When hexagonal NaGaSi (space group P63/mmc) is calculated with hybrid DFT (HSE06), the calculated band gap is 0.65 eV.
We ran hybrid DFT (HSE06) on MgCd2Zn3O6 (space group P3m1) and found that its calculated band gap is 1.40 eV.
When rhombohedral MgSc2HfO6 (space group R-3) is calculated with MACE-MPA-0 (machine-learned potential), the energy of formation is -3.44 eV per atom.
We ran HISS on orthorhombic NbW2MoSi8 (space group Cmmm) and found that its calculated band gap is 0.00 eV.
When SnHfNb2S8 (space group P2/m) is calculated with r²SCAN+D3(BJ), the volume is 21.3 Å³ per atom.
We ran LAK on Sc2Se2Te (space group Immm) (at 1 GPa) and found that its calculated band gap is 1.28 eV.
We ran DFT (r2SCAN) on trigonal LaInCN2O2 (space group P3m1) and found that its static permittivity is 17.0.
We ran DFT (r2SCAN) on orthorhombic Co2Sn3Pb (space group Fmm2) (under 2 GPa pressure) and found that its lattice constant a is 5.459 Å, its lattice constant b is 9.031 Å, its lattice constant c is 8.925 Å, its density is 10.28 g/cm³, its mean distance to the nearest neighbour is 2.709 Å and its shortest distance from Pb to its first shell of neighbours is 2.765 Å.
We ran PBEsol+DMFT on tetragonal Ta2CrRu (space group P4/mmm) and found that its largest lasting moment of a d shell in the paramagnet is 0.092 μB, its largest instantaneous moment of a d shell is 1.777 μB and its mass enhancement of the quasiparticles is 1.113.
When Rb2NaAsF6 (space group Fm-3m) is calculated with DFT-PBEsol, the energy of formation is -2.54 eV per atom.
We ran hybrid DFT (HSE06) on rhombohedral SnMo3Se8 (space group R-3) and found that its energy of formation is -0.29 eV per atom.
We ran DFT-PBEsol on monoclinic Sr6Bi3IBr2 (space group C2/m) ((001) in-plane biaxial strain of +1.5%) and found that its lowest optical phonon at the zone centre (negative if imaginary) is 26.12 cm⁻¹.
When monoclinic HfMnAu4 (space group C2/m) (+4.5% shear, axes [010] and [100]) is calculated with PET-OMat-S (machine-learned potential), the energy relative to the unstrained cell is 7.020 meV/atom and the shear stress is 2.830 GPa.
When orthorhombic VMoP2 (space group Pmc21) is calculated with DFT-PBEsol, the bulk modulus is 195 GPa.
When ZrMo3N2 (space group Amm2) is calculated with DFT (r2SCAN) (remark: without LO-TO splitting), the top optical phonon is 676 cm⁻¹.
When trigonal Ge3Si2C (space group P3m1) ((10-10) biaxial strain, ε_∥ = +1%, ε_⊥ = 0) is calculated with SG4, the density of states within about 0.2 eV of the Fermi level is 0.108 states/eV per atom, the energy relative to the unstrained cell is 2.476 meV/atom and the mean in-plane stress, positive in tension is 2.265 GPa.